Calculated properties

substitutional F at the O site in low-density amorphous InGaZnO4 (ρ = 5.53 g/cm³), O site with Zn–O = 1.98 Å and In–O = 2.15, 2.40, 2.40 Å before defect formation; HISS (remark: a learned potential made the glass; not checked against measurements; one site in one model); transition level below conduction band (+1/-1) -0.49 eV
V_O in a-In-Ga-O (In:Ga = 1:5), 180-atom supercell, sample 4; HISS (remark: a learned potential made the glass; not checked against measurements; corrected for the glass's own relaxation); transition level below conduction band (+2/0, between each charge's most stable site) 0.46 eV
an O vacancy holding two H in amorphous In-Ga oxide (In:Ga = 3:1), mean over sites; HISS (remark: a learned potential made the glass; not checked against measurements); transition level below conduction band (+2/0) -0.61 eV; transition level below conduction band (+2/0, after any downhill hop at each charge) -0.52 eV
F on O's site in amorphous In-Ga-Zn oxide (In:Ga:Zn = 1:1:2), at an O site originally bonded to Ga at 1.92 Å, Zn at 1.94 Å, Zn at 2.03 Å, In at 2.20 Å; DD-PBE0 (remark: a learned potential made the glass; not checked against measurements; one site in one model; the ion has left its site, so it's more like an interstitial near a neutral vacancy; includes a lasting rearrangement of the glass); transition level below conduction band (+1/-1) -0.32 eV
O_i defect in amorphous Ga-Zn oxide, cation ratio Ga:Zn = 2:1, site with a peroxo group for q = 0, binding Ga (1.90 Å) and two Zn (2.15, 2.31 Å) through one O, and two Zn (2.01, 2.04 Å) through the other; HSE06 (remark: a learned potential made the glass; not checked against measurements, and a related check on crystals missed; the RPA puts such levels lower in energy; one site in one model); transition level below conduction band (0/-2) 1.58 eV
an interstitial O2 molecule in amorphous In-Ga-Zn oxide (In:Ga:Zn = 10:1:1), at a site beside a void where it rests at charge 0 as a triplet O2 molecule, with O bonded to Zn at 2.32 Å, and O bonded to no metal; HSE06 (relaxed in HSE06) (remark: a learned potential made the glass; not checked against measurements, and a related check on crystals missed; one site in one model); transition level below conduction band (0/-2) 0.17 eV
interstitial O in amorphous In-Ga-Zn oxide (In:Ga:Zn = 3:2:1), at a site where it rests at charge 0 as a peroxide ion, with O bonded to In at 2.10 Å, In at 2.12 Å, and O bonded to Zn at 2.18 Å, In at 2.21 Å; HISS (remark: a learned potential made the glass; not checked against measurements, and a related check on crystals missed; one site in one model); transition level below conduction band (0/-2) 1.13 eV; transition level above valence band (0/-2) 1.93 eV
substitutional Cl at the O site in a-InGaZnO with In:Ga:Zn = 1:1:4, site: O, original bonds: O–Zn 1.91 Å, O–Zn 1.92 Å, O–In 2.08 Å; HSE06 (remark: a learned potential made the glass; not checked against measurements; one site in one model; includes a lasting rearrangement of the glass); transition level below conduction band (+1/-1) -0.62 eV
O-vacancy defect in amorphous Ga2O3, 180-atom supercell, sample 5; HISS (remark: a learned potential made the glass; not checked against measurements; corrected for the glass's own relaxation); transition level below conduction band (+2/0, between each charge's most stable site) 0.51 eV
N on O's site in amorphous Ga-Zn oxide (Ga:Zn = 1:5), at an O site originally bonded to Zn at 1.93 Å, Zn at 1.95 Å, Zn at 1.95 Å, Zn at 2.02 Å; HISS (remark: a learned potential made the glass; not checked against measurements, and a related check on crystals missed; one site in one model); transition level below conduction band (+1/-1) 1.74 eV; transition level above valence band (+1/-1) 1.64 eV
O_i defect in amorphous In-Zn oxide, cation ratio In:Zn = 1:2, site-averaged value; r2SCAN (remark: a learned potential made the glass; not checked against measurements, and a related check on crystals missed; the RPA puts such levels lower in energy); transition level below conduction band (0/-2) 0.52 eV
substitutional F at the O site in a-InGaZnO with In:Ga:Zn = 2:2:1, site-averaged value; r2SCAN (remark: a learned potential made the glass; not checked against measurements; some sites trap no further electrons; some of its traps are shallow in r2SCAN, and may ionise in a larger cell); transition level below conduction band (+1/-1) -0.88 eV
O at an interstitial site in amorphous In-Ga-Zn oxide (In:Ga:Zn = 3:1:1 at. ratio), at a site where it rests at charge 0 as a peroxide ion, with O bonded to Zn at 2.00 Å, In at 2.19 Å, In at 2.21 Å, and O bonded to In at 2.33 Å, In at 2.42 Å, Zn at 2.50 Å, In at 2.55 Å; HSE06 (remark: a learned potential made the glass; not checked against measurements, and a related check on crystals missed; the RPA puts such levels lower in energy; one site in one model); transition level below conduction band (0/-2) 0.72 eV
Cl_O defect in a-In-Ga-O (In/Ga = 2/1), site: O, original bonds: O–Ga 1.85 Å, O–Ga 1.87 Å, O–In 2.30 Å; HSE06 (remark: a learned potential made the glass; not checked against measurements; one site in one model; may include the glass's own relaxation; includes a lasting rearrangement of the glass); transition level below conduction band (+1/-1) -0.78 eV
interstitial molecular O2 in amorphous In-Ga-Zn-O with In:Ga:Zn of 2:3:1, at a site next to a void, relaxing in charge state 0 to triplet O2 with one O–In bond of 2.56 Å and the other O not bonded to any metal; HISS (remark: a learned potential made the glass; not checked against measurements, and a related check on crystals missed; one site in one model); transition level below conduction band (0/-2) 1.04 eV; transition level below conduction band (0/-1) 1.00 eV; transition level below conduction band (-1/-2) 1.09 eV
V_O containing one H in amorphous In_4Ga_1Zn_1O_x, site-averaged value; HSE06 (remark: a learned potential made the glass; not checked against measurements; the RPA puts such levels lower in energy; leaves out sites that trap nothing, so probably too deep for the whole film; some of its traps are shallow in r2SCAN, and may ionise in a larger cell); transition level below conduction band (+1/-1) -0.97 eV; transition level below conduction band (+1/-1, after any downhill hop at each charge) -1.05 eV
Cr-for-N substitution in a suspended h-BN monolayer; HSE06 (remark: the conduction band edge is a weakly bound state; such values missed their lab check); transition level below conduction band (+2/+1) 6.39 eV; transition level below conduction band (+1/0) 3.95 eV; transition level below conduction band (0/-1) 0.95 eV
O at an interstitial site in amorphous In-Ga-Zn oxide (In:Ga:Zn = 2:1:3 at. ratio), site relaxing to a peroxide at q = 0, first O: d(O–In) = 2.09, 2.19 Å, second O: d(O–In) = 2.20 Å, d(O–Zn) = 2.24 Å; DD-PBE0 (remark: a learned potential made the glass; not checked against measurements, and a related check on crystals missed; one site in one model); transition level below conduction band (0/-2) 1.27 eV; transition level above valence band (0/-2) 1.79 eV
V_O defect in amorphous In-Ga-Zn oxide, In/Ga/Zn = 1/3/6, sample-averaged; DD-PBE0 (remark: a learned potential made the glass; not checked against measurements); transition level below conduction band (+2/0, between each charge's most stable site) 0.49 eV
N_O defect in a-In-Ga-O (In/Ga = 1/2), threefold O site in the pristine host, with Ga at 1.78 Å and In at 2.05 and 2.12 Å; HSE06 (relaxed in HSE06) (remark: a learned potential made the glass; not checked against measurements, and a related check on crystals missed; the RPA puts such levels lower in energy; one site in one model; includes a lasting rearrangement of the glass); transition level below conduction band (+1/-1) 1.24 eV
N_O defect in a-In-Zn-O (In/Zn = 1/3), at the oxygen position bound to zinc at 1.95, 1.98 and 2.01 Å and to indium at 2.22 Å before defect formation; r2SCAN (remark: a learned potential made the glass; not checked against measurements, and a related check on crystals missed; the RPA puts such levels lower in energy; one site in one model; the holes would rather be in the valence band); transition level below conduction band (+1/-1) 0.88 eV
O2 interstitial in amorphous In-Zn oxide with a cation ratio of In:Zn = 2:1, at a site beside a void where it rests at charge 0 as a triplet O2 molecule, with O bonded to Zn at 2.20 Å, and O bonded to Zn at 2.22 Å; r2SCAN (remark: a learned potential made the glass; not checked against measurements, and a related check on crystals missed; one site in one model); transition level below conduction band (0/-2) 0.47 eV
N_O defect in a-In-Zn-O (In/Zn = 1/1), at the oxygen position bound to zinc at 1.92, 1.96 and 2.04 Å and to indium at 2.21 Å before defect formation; HISS (remark: a learned potential made the glass; not checked against measurements, and a related check on crystals missed; a single hole may be bound too weakly; one site in one model); transition level below conduction band (0/-1) 0.69 eV; transition level above valence band (0/-1) 2.16 eV
interstitial H in amorphous In-Ga-Zn oxide (In:Ga:Zn = 1:3:2), 168-atom sample no. 7; HISS (remark: a learned potential made the glass; not checked against measurements); transition level below conduction band (+1/-1, between each charge's most stable site, counting only the hydride at -1) 0.03 eV; transition level below conduction band (+1/-1, between each charge's most stable site) 0.10 eV